Computed values

Formula	Symmetry	System	Functional	Remark	Result	lab value
Fe	Fm-3m	-	PBEsol	doubtful	elastic constant C44 262.3 GPa; Poisson's ratio (Hill average) 0.257; longitudinal speed of sound in a polycrystal 7.770 km/s; transverse speed of sound in a polycrystal 4.444 km/s; elastic Debye temperature 685.8 K	Fe (Im-3m): Poisson's ratio 0.293 (293 K), transverse speed of sound 3240 m/s (298 K, Armco iron); Fe (phase not stated): longitudinal speed of sound 5950 m/s (polycrystal, 293 K, isotropic, unbounded solid), Debye temperature 453 K (32 to 95 K, calorimetric, fit over the temperature range)
Be3In	P-6m2	-	PBEsol	doubtful: the cell is unstable against strain in DFT	elastic constant C11 62.52 GPa; elastic constant C12 144.2 GPa; elastic constant C13 48.40 GPa; elastic constant C33 127.8 GPa; elastic constant C44 -88.07 GPa	-
PtNiGe2	P2_1/m	-	PET-OMat-S (machine-learned potential)	-	volume 15.3 Å³/atom	-
ordered SrHf0.5Ti0.5O3	Pmm2	+3% biaxial strain in the (001) plane, other dimensions held	SCAN	-	mean electron effective mass 1.60 m_e	-